Calculated properties

Compound & Case & Method & Remark & Result \\
\hline
α-cristobalite SiO2(101) with 4.9 single silanols per nm² & band of the Si-O stretch of OH bonded to Si (mixed with the motion of the slab's own bonds; bend of OH bonded to Si; the higher in wavenumber of 2 such; one mode per cell) at the reacting site after the step O-H* + HfCl4 → O-HfCl3* + HCl, 1.6 nm² cell & rev-vdW-DF2 & such values missed their lab check in r2SCAN+rVV10; the product may have lower forms & harmonic wavenumber 946 cm-1 \\
clean Si(111)-2×2 with adatoms & band of the antisymmetric Si-H stretch of SiH3 bonded to Si (4 modes per cell) at the reacting site after the step Si2H6(g) → SiH3* + SiH3* (at an adatom and the nearest rest atom (bare Si and bare Si)), slab model with a cell area of 1.5 nm² & rev-vdW-DF2 & the product may have lower forms & harmonic wavenumber (intensity-weighted mean) 2136 cm-1 \\